Simulation summary

According to optB88-vdW, InGaO3 (R32, #155) (-0.5% isotropic strain within the (11-20) plane) has a calculated band gap Eg of 1.38 eV. Experimentally, unstrained InGaO3 (β-Ga2O3 type, C2/m) has a band gap of 3.3 eV (approximate).

According to MACE-MPA-0 (machine-learned potential), GeS (germanium monosulfide) (R3m, #160) (uniaxial strain ∥ [0001]: -2%) has an energy relative to the unstrained structure of 0.572 meV/atom and an axial stress under uniaxial loading (tensile positive) of -0.446 GPa.

At the r²SCAN level, Ag2ZnGeS4 (I-42m) shows an electron band mass of 0.18 m₀.

According to HSE, a two-dimensional structure of AlB3N2P2 (biaxially strained in plane by +3%) (remark: doubtful) has a CBM depth below vacuum of 3.25 eV.